Computed values

Calculations on Pd4AuCuSn2 (Amm2) with DFT (LDA) yield a near-Fermi-level density of states (DOS, window half-width ≈ 0.2 eV) of 0.406 states/eV per atom. Calculations on In2Ga2AsBi3 (Imm2) (P = 0.5 GPa) with DFT-PBE yield a near-Fermi-level density of states (DOS, window half-width ≈ 0.2 eV) of 0.535 states/eV per atom. Calculations on ZrMoC2 (R-3m) (P = 9 GPa) with DFT-PBE yield a near-Fermi-level density of states (DOS, window half-width ≈ 0.2 eV) of 0.318 states/eV per atom and an avg. Fermi velocity v_F of 5.057 10⁵ m/s. With DFT-PBE, we obtain for a nanosheet of TeMoO6 (remark: doubtful) a near-Fermi-level density of states (DOS, window half-width ≈ 0.2 eV) of 0.192 states/eV per atom. Calculations on WRu2Al (Fm-3m) with BLYP yield a near-Fermi-level density of states (DOS, window half-width ≈ 0.2 eV) of 1.113 states/eV per atom and an avg. Fermi velocity v_F of 2.282 10⁵ m/s. Calculations on ordered NbAs0.25P0.75 (Cm) ((100)-plane biaxial strain: +0.8%) with DFT-PBE (remark: doubtful) yield a near-Fermi-level density of states (DOS, window half-width ≈ 0.2 eV) of 0.157 states/eV per atom. With DFT (LDA), we obtain for Ba2TaRuO6 (P4/mmm) a near-Fermi-level density of states (DOS, window half-width ≈ 0.2 eV) of 0.402 states/eV per atom, a spin polarization ratio near the Fermi energy of -8.58 % and a maximum site-projected spin moment of 0.325 μ_B. With DFT-PBE, we obtain for Zr5Al2C3 (R-3m) (-1.6% uniaxial strain along [0001]) a near-Fermi-level density of states (DOS, window half-width ≈ 0.2 eV) of 0.277 states/eV per atom. With DFT-r2SCAN, we obtain for VPbS2 (P63/mmc) (ε_biax = -3% in the (11-20) plane, all other strains zero) (remark: doubtful) a near-Fermi-level density of states (DOS, window half-width ≈ 0.2 eV) of 0.292 states/eV per atom. Calculations on VWO5 (I4mm) with DFT-PBE yield a near-Fermi-level density of states (DOS, window half-width ≈ 0.2 eV) of 0.323 states/eV per atom. With DFT-PBEsol, we obtain for CoAl3 (Pm-3m) (under uniaxial strain of +1.2% in the [111] direction) a near-Fermi-level density of states (DOS, window half-width ≈ 0.2 eV) of 0.377 states/eV per atom, an avg. Fermi velocity v_F of 5.465 10⁵ m/s, a strain-induced change in total energy of 0.982 meV per atom and a tension-positive uniaxial stress of 1.960 GPa. With rev-vdW-DF2, we obtain for TiVGe4 (F222) a near-Fermi-level density of states (DOS, window half-width ≈ 0.2 eV) of 0.467 states/eV per atom. With DFT-r2SCAN, we obtain for WO2 (I41/amd) a near-Fermi-level density of states (DOS, window half-width ≈ 0.2 eV) of 0.280 states/eV per atom. With WC, we obtain for Ni5Zn2Al3 (P4/mmm) a near-Fermi-level density of states (DOS, window half-width ≈ 0.2 eV) of 0.511 states/eV per atom. With LAK, we obtain for Co2Ge (P63/mmc) (at 16 GPa) a near-Fermi-level density of states (DOS, window half-width ≈ 0.2 eV) of 0.735 states/eV per atom. With DFT-PBE, we obtain for Sr2ZrNbO6 (P4/mmm) (P = 12 GPa) a near-Fermi-level density of states (DOS, window half-width ≈ 0.2 eV) of 0.197 states/eV per atom.